## HgAs2 (space group Pna21)
r2SCAN+rVV10 results
first-step O₂ uptake by mass: 13.7 %

## TlRb₃AsTe₄ (space group P3, #143)
r2SCAN+rVV10 results
first-step O₂ uptake by mass: 0.7 %

## TlInC₂N₄ (space group I4̄2d, #122)
r2SCAN+rVV10 results
first-step O₂ uptake by mass: 6.0 %

## thallium bismuth tin sulfide TlBiSnS₄ (space group Pmma, #51)
r2SCAN meta-GGA results
first-step O₂ uptake by mass: 4.8 %

## IrPS (space group P2₁3, #198)
r2SCAN+rVV10 results
first-step O₂ uptake by mass: 15.7 %

## cesium copper telluride CsCuTe₄ (space group P2₁2₁2₁, #19)
r2SCAN+rVV10 results
first-step O₂ uptake by mass: 10.2 %

## rubidium gallium sulfide RbGaS₃ (space group P2₁/c, #14)
r2SCAN+rVV10 results
first-step O₂ uptake by mass: 8.5 %

## CsCu4Se3 (space group P4/mmm)
r2SCAN+rVV10 results
first-step O₂ uptake by mass: 2.6 %